{"formula": "interstitial H in a-InGaZnO4 at a reduced density of 4.75 g/cm³", "case": "168-atom sample no. 5", "xc": "HSE06 (relaxed in HSE06) + transition-state theory with r²SCAN prefactors", "remark": "a learned potential made the glass; the activation energy is too high, to judge by measurements", "log10 of the defect's diffusivity in cm²/s (at 100 °C, Fermi level at the conduction band minimum, with trapping at charge -1)": -20.8, "log10 of the defect's diffusivity in cm²/s (at 200 °C, Fermi level at the conduction band minimum, with trapping at charge -1)": -16.6, "log10 of the defect's diffusivity in cm²/s (at 300 °C, Fermi level at the conduction band minimum, with trapping at charge -1)": -13.9, "log10 of the defect's diffusivity in cm²/s (at 400 °C, Fermi level at the conduction band minimum, with trapping at charge -1)": -12.0}